Calculated properties

* amorphous GaZnO_x (Ga/Zn = 2/1), Ga atom (bonded to 4 O at 1.82 to 1.86 Å) (the lower in coupling of 2 such), sample 3, generated by quenching, no defect introduced: r2SCAN meta-GGA (remark: such values missed their lab check; a learned potential made the glass) quadrupole coupling C_Q of ⁷¹Ga 10.1 MHz, field-gradient asymmetry η 0.46
* amorphous InGaO_x (In/Ga = 1/2), Ga atom (bonded to 4 O; 2.99 Å from the defect) at an O vacancy holding two H (charge +2; as one H on metal and a hydroxyl; the missing O was bonded to 2 In and 1 Ga; nearest metals Ga at 1.9 Å, In at 2.7 Å, Ga at 3.0 Å, Ga at 3.2 Å and In at 3.4 Å): LAK on r2SCAN geometries (remark: such values missed their lab check; a learned potential made the glass) quadrupole coupling C_Q of ⁷¹Ga 23.6 MHz